Simulation summary

r²SCAN-D4//ωB97X-D3(BJ) gives the gas-phase electron–HfCl4(PH3) collision process yielding the HfCl3(PH3)⁺ fragment ion, a neutral Cl atom and 2 free electrons (remark: not checked against measurements) a thermochemical threshold at 0 K of 11.21 eV.

ωB97M-V//ωB97X-D3(BJ) predicts that the gas-phase dissociative ionization e⁻ + Ru(MeCp)H → Ru(MeCp) + H⁺ + 2 e⁻ (remark: not checked against measurements) has a thermochemical threshold at 0 K of 16.66 eV.

ωB97M-V//ωB97X-D3(BJ) gives the dissociative attachment process e + SnFBr → F⁻ + SnBr in the gas phase (remark: not checked against measurements) a thermochemical threshold at 0 K of 1.69 eV.

CCSD(T)//ωB97X-D3(BJ) predicts that the polar dissociation of an isolated POBr3 molecule to POBr2⁺ and Br⁻ by electron impact (remark: not checked against measurements) has a thermochemical threshold at 0 K of 8.11 eV.

ωB97M-V//ωB97X-D3(BJ) gives the process Ge(O)H(g) + e⁻ → GeH(g) + O⁺(g) + 2e⁻ (remark: not checked against measurements) a thermochemical threshold at 0 K of 18.21 eV.

B2GP-PLYP-D3(BJ)//ωB97X-D3(BJ) gives the dissociative attachment process e + WOCl3 → O + WCl3⁻ in the gas phase (remark: not checked against measurements) a thermochemical threshold at 0 K of 5.53 eV.

B2GP-PLYP-D3(BJ)//ωB97X-D3(BJ) predicts that the gas-phase dissociative electron attachment e⁻ + BF3(NH3) → BF2(NH3) + F⁻ (remark: not checked against measurements) has a thermochemical threshold at 0 K of 3.97 eV.

CCSD(T)//ωB97X-D3(BJ) predicts that the gas-phase dissociative electron attachment e⁻ + SeCl(SMe) → SeCl + SMe⁻ (remark: not checked against measurements) has a thermochemical threshold at 0 K of 0.61 eV.